formula & symmetry & case & theory & result \\
\hline
B2 NiAl & - & -2% uniaxial deformation along [110] & PET-MAD-S 1.6 (machine-learned potential) & energy difference ΔE with respect to the unstrained lattice 2.766 meV atom⁻¹; uniaxial stress (+ tensile, − compressive) -3.741 GPa \\
MAX-phase Ta₂GaC & - & -1.2% uniaxial deformation along [11̄00] & MACE-MPA-0 (machine-learned potential) & energy difference ΔE with respect to the unstrained lattice 1.738 meV atom⁻¹; uniaxial stress (+ tensile, − compressive) -3.210 GPa \\
Sc₂Se₃ & Pnma, no. 62 & +4.5% biaxial strain parallel to (001), zero out-of-plane strain & SevenNet-0 (machine-learned potential) & energy difference ΔE with respect to the unstrained lattice 34.58 meV atom⁻¹; mean biaxial stress (tension positive) 5.010 GPa \\
SrZrO₃ & Pnma, no. 62 & +2% biaxial strain parallel to (001), zero out-of-plane strain & r2SCAN+D3(BJ)-ATM+SOC & energy difference ΔE with respect to the unstrained lattice 12.39 meV atom⁻¹; mean biaxial stress (tension positive) 6.898 GPa \\